2H-stacked WSe$_{2}$ (P63/mmc) in which technetium substitutes for 4.17% of the tungsten atoms (impurity density 6.7×10²⁰ cm⁻³), bulk van der Waals crystal, ordered neutral dopants, lattice fixed at undoped-host r2SCAN+rVV10 values, mm2 (C2v) site, without spin-orbit coupling / r2SCAN on r2SCAN+rVV10 geometries (remark: not checked against measurements) / computed band gap of the undoped host 1.136 eV
MgZnO$_{2}$ (Pmc2₁) with 12.5% W substitution for Mg (2.6×10²¹ cm⁻³), neutral dopants arranged periodically in an ordered alloy, fixed undoped r2SCAN cell, without spin-orbit interaction / r²SCAN (remark: not checked against measurements) / computed band gap of the undoped host 2.657 eV
GaP (F-43m) at 6.25% Sn occupancy of the Ga site (1.5×10²¹ Sn atoms per cm³), regularly spaced neutral dopants, constrained to the pristine r2SCAN cell, no SO coupling / TASK on r2SCAN geometries (remark: not checked against measurements) / computed band gap of the undoped host 2.369 eV
heavily indium-doped 4H-SiC (P6_3mc) with 1.56% silicon-site substitution (7.6×10²⁰ cm⁻³), ordered neutral h-site dopants, 4 C neighbors, undoped-host lattice (r2SCAN), site sym. 3m, w/o SOC / HSE06 on r2SCAN geometries (remark: not checked against measurements) / computed band gap of the undoped host 3.136 eV
MgZnO2 (Pmc21) with Mo on 12.5% of the Mg sites (2.6×10²¹ cm⁻³), ordered alloy, periodic array of neutral dopants, at the undoped r2SCAN lattice, site symmetry 1, no spin-orbit coupling / HSE06 on r2SCAN geometries (remark: not checked against measurements) / computed band gap of the undoped host 3.845 eV
R3m InGaZnO$_{4}$ with 11.1% of the Ga atoms replaced by Te (1.4×10²¹ cm⁻³), layered Ga/Zn ordering, periodically repeated neutral impurities of C$_{s}$ symmetry, r2SCAN lattice of the pure host crystal, spin-orbit coupling not included / HSE06 on r2SCAN geometries (remark: not checked against measurements) / computed band gap of the undoped host 2.995 eV
HfS$_{2}$ in space group P-3m1 doped to 1.7×10²¹ cm⁻³ with Re on the Hf sublattice (11.1% of sites), bulk layered material, ordered neutral dopants, lattice constants fixed at pristine r2SCAN+rVV10 values, SOC neglected / HSE06 on r2SCAN+rVV10 geometries (remark: not checked against measurements) / computed band gap of the undoped host 1.851 eV
GaAlAs2 (P-4m2) with S on 6.25% of the As sites (1.4×10²¹ cm⁻³), ordered alloy, periodic array of neutral dopants, at the undoped r2SCAN lattice, no spin-orbit coupling / TASK on r2SCAN geometries (remark: not checked against measurements) / computed band gap of the undoped host 1.993 eV
BAs (F-43m) at 3.12% Ge occupancy of the As site (1.1×10²¹ Ge atoms per cm³), regularly spaced neutral dopants, constrained to the pristine r2SCAN cell, no SO coupling / r²SCAN (remark: not checked against measurements) / computed band gap of the undoped host 1.368 eV
InP:Sc (F-43m, N_Sc = 3.1×10²⁰ cm⁻³, 1.56% of In sites), neutral dopant repeated periodically, cell clamped at the dopant-free r2SCAN+rVV10 lattice, SO coupling ignored / r²SCAN (remark: not checked against measurements) / computed band gap of the undoped host 1.076 eV / computed gap between the doped cell's filled and empty bands (at the sampled k-points) 1.140 eV
2H-stacked WSe$_{2}$ (P63/mmc) in which antimony substitutes for 2.08% of the selenium atoms (impurity density 6.7×10²⁰ cm⁻³), bulk layered material, ordered neutral dopants, lattice constants fixed at pristine r2SCAN+rVV10 values, SOC neglected / TASK on r2SCAN+rVV10 geometries (remark: not checked against measurements) / computed band gap of the undoped host 1.395 eV
InSb (F-43m) with Si on 3.12% of the Sb sites (4.5×10²⁰ cm⁻³), periodic array of neutral dopants, at the undoped r2SCAN+rVV10 lattice, no spin-orbit coupling / r²SCAN (remark: not checked against measurements) / computed band gap of the undoped host 0.106 eV
hexagonal wurtzite CdSe (P6₃mc) containing 4.9×10²⁰ Cl per cm³ on Se sites, 2.78% of them, neutral dopant repeated periodically, cell clamped at the dopant-free r2SCAN+rVV10 lattice, SO coupling ignored / r²SCAN (remark: not checked against measurements) / computed band gap of the undoped host 1.120 eV
ZnO (P63mc) with Hf on 6.25% of the Zn sites (2.6×10²¹ cm⁻³), periodic array of neutral dopants, at the undoped r2SCAN lattice, site symmetry 3m, no spin-orbit coupling / LAK on r2SCAN geometries (remark: not checked against measurements) / computed band gap of the undoped host 1.464 eV
ZnO (space group P63mc) doped with 1.2×10²¹ cm⁻³ Ce (2.78% of the Zn sublattice), periodic array of neutral dopants, undoped r2SCAN lattice, site symmetry m, no SOC / HSE06 on r2SCAN geometries (remark: not checked against measurements) / computed band gap of the undoped host 2.514 eV
AlAs (F-43m) at 6.25% Si occupancy of the As site (1.4×10²¹ Si atoms per cm³), regularly spaced neutral dopants, constrained to the pristine r2SCAN cell, no SO coupling / LAK on r2SCAN geometries (remark: not checked against measurements) / computed band gap of the undoped host 2.167 eV
BAs:Sn (F-43m, N_Sn = 5.7×10²⁰ cm⁻³, 1.56% of B sites), regularly spaced neutral dopants, constrained to the pristine r2SCAN cell, no SO coupling / r²SCAN (remark: not checked against measurements) / computed band gap of the undoped host 1.364 eV
SiGe (F-43m) with O on 3.12% of the Si sites (7.3×10²⁰ cm⁻³), ordered alloy, periodic array of neutral dopants, at the undoped r2SCAN lattice, site symmetry 3m, no spin-orbit coupling / LAK on r2SCAN geometries (remark: not checked against measurements) / computed band gap of the undoped host 1.112 eV
heavily F-doped α-Ga$_{2}$O$_{3}$ (R-3c), [F] = 6.5×10²⁰ cm⁻³ (1.04% of O sites), regularly spaced neutral dopants, constrained to the pristine r2SCAN cell, no SO coupling / r²SCAN (remark: not checked against measurements) / computed band gap of the undoped host 3.513 eV
GaP:Cd (F-43m, N_Cd = 7.7×10²⁰ cm⁻³, 3.12% of Ga sites), regularly spaced neutral dopants, constrained to the pristine r2SCAN cell, no SO coupling / TASK on r2SCAN geometries (remark: not checked against measurements) / computed band gap of the undoped host 2.371 eV
GaN (space group P63mc) doped with 2.7×10²¹ cm⁻³ Sc (6.25% of the Ga sublattice), regularly spaced neutral dopants, constrained to the pristine r2SCAN cell, no SO coupling / TASK on r2SCAN geometries (remark: not checked against measurements) / computed band gap of the undoped host 2.987 eV / computed gap between the doped cell's filled and empty bands (at the sampled k-points) 3.200 eV
GaSb (F-43m) with Ge on 6.25% of the Ga sites (1.1×10²¹ cm⁻³), periodic array of neutral dopants, at the undoped r2SCAN+rVV10 lattice, no spin-orbit coupling / r²SCAN (remark: not checked against measurements) / computed band gap of the undoped host 0.505 eV
GaP (F-43m) with C on 3.12% of the P sites (7.7×10²⁰ cm⁻³), periodic array of neutral dopants, at the undoped r2SCAN lattice, no spin-orbit coupling / r²SCAN (remark: not checked against measurements) / computed band gap of the undoped host 1.850 eV
GaAs (F-43m) with Mn on 3.12% of the Ga sites (6.9×10²⁰ cm⁻³), periodic array of neutral dopants, at the undoped r2SCAN lattice, site symmetry -43m, no spin-orbit coupling / TASK on r2SCAN geometries (remark: not checked against measurements) / computed band gap of the undoped host 1.550 eV
Si3Ge (P-4m2) with P on 1.04% of the Si sites (3.8×10²⁰ cm⁻³), ordered alloy, periodic array of neutral dopants, site beside 4 Si, at the undoped r2SCAN lattice, site symmetry -42m, no spin-orbit coupling / TASK on r2SCAN geometries (remark: not checked against measurements) / computed band gap of the undoped host 0.757 eV
2H-stacked MoS$_{2}$ (P63/mmc) in which ruthenium substitutes for 4.17% of the molybdenum atoms (impurity density 7.7×10²⁰ cm⁻³), bulk van der Waals crystal, ordered neutral dopants, lattice fixed at undoped-host r2SCAN+rVV10 values, mm2 (C2v) site, without spin-orbit coupling / r2SCAN on r2SCAN+rVV10 geometries (remark: not checked against measurements) / computed band gap of the undoped host 1.030 eV
La-doped cubic SrTiO$_{3}$ (Pm-3m) with 6.25% of the Sr sites substituted (1.0×10²¹ cm⁻³), regularly spaced neutral dopants, constrained to the pristine r2SCAN cell, no SO coupling / TASK on r2SCAN geometries (remark: not checked against measurements) / computed band gap of the undoped host 2.707 eV
InGaZnO$_{4}$ (space group R3m) with 4% Zr substitution on the In sublattice (4.9×10²⁰ cm⁻³), Ga/Zn layer-ordered crystal, periodic neutral dopants, pristine r2SCAN cell, no SOC / r²SCAN (remark: not checked against measurements) / computed band gap of the undoped host 1.749 eV
molybdenum-doped Zn$_{2}$SnO$_{4}$ (P$_{4122}$) (Mo on 6.25% of Sn sites, 7.7 × 10²⁰ Mo atoms per cm³), regularly spaced neutral dopants, constrained to the pristine r2SCAN cell, no SO coupling / LAK on r2SCAN geometries (remark: not checked against measurements) / computed band gap of the undoped host 2.267 eV